According to DFT (PBEsol), Lu3O12Sc3Ta (R3) has an enthalpy of formation of -3.38 eV/atom.
At the HSE06 hybrid DFT level, CoSiZn (P21/m) (in the unit cell of CoAlSi) (remark: without LO-TO splitting) shows a highest Γ-point phonon frequency of 451 cm-1.
At the DFT (PBEsol) level, AgBa4 (Pm-3m) shows a polarization-averaged intraband plasma energy of 1.932 eV, a bulk resistivity × MFP, directional mean of 46.26 10⁻¹⁶ Ω m², a Poisson's ratio νH in the Hill approximation of 0.275, a vL (polycrystal) of 2.426 km/s, a vt (polycrystal) of 1.352 km/s and a Debye temperature derived from elastic moduli of 118.1 K.
At the r2SCAN meta-GGA level, PdPtTi6 (Pm-3) ((110) biaxial strain, ε = +0.75%) (remark: without LO-TO splitting) shows a highest Γ-point phonon frequency of 297 cm-1.
At the DFT (PBEsol) level, P2Si2TaV (P4mm) shows an electronic DOS in a window of about ±0.4 eV centered on the Fermi energy of 0.246 states/eV per atom and a frequency of the highest optical mode at Γ in the computed cell of 564.1 cm-1.
According to r2SCAN meta-GGA, ordered In0.25Al0.75P0.25As0.75 (Pmm2) (P = 8 GPa) (remark: without LO-TO splitting) has a highest Γ-point phonon frequency of 458 cm-1.
According to HSE06 hybrid DFT, Cl6SnZr (R-3) (in the unit cell of SnZrBr6) has a lowest ω_opt(Γ) (< 0 if imaginary) of -60.48 cm-1.
According to HSE06 hybrid DFT, Al3Ga2O8 (C2/m) has an electronic DOS in a window of about ±0.4 eV centered on the Fermi energy of 0.285 states/eV per atom.